{"compound": "tetragonal IrHg2F6", "space_group": "#136", "method": "r2SCAN+rVV10", "m(Ir) [Bohr magnetons]": 0.50}
{"compound": "monoclinic Pu2ScCs3Se6", "space_group": "#12", "method": "r2SCAN+rVV10", "m(Pu) [Bohr magnetons]": 4.82}
{"compound": "monoclinic RbCm2F8", "space_group": "#12", "method": "r2SCAN", "local magnetic moment on Cm [Bohr magnetons]": 6.04}
{"compound": "hexagonal Ru3MgY2", "space_group": "#194", "method": "r2SCAN", "m(Y) [Bohr magnetons]": -0.13, "m(Ru) [Bohr magnetons]": 0.83}
{"compound": "BaMg2PdAl", "space_group": "P4/mmm", "method": "r2SCAN", "m(Ba) [Bohr magnetons]": 0.18, "m(Pd) [Bohr magnetons]": 0.10}
{"compound": "orthorhombic PuAgO3", "space_group": "#62", "method": "r2SCAN", "m(Pu) [Bohr magnetons]": 2.78}
{"compound": "hexagonal MgYSi", "space_group": "#189", "method": "r2SCAN", "m(Y) [Bohr magnetons]": 0.25, "m(Mg) [Bohr magnetons]": 0.07}
{"compound": "orthorhombic Zr2EuPbO6", "space_group": "#44", "method": "r2SCAN", "m(Eu) [Bohr magnetons]": 6.69}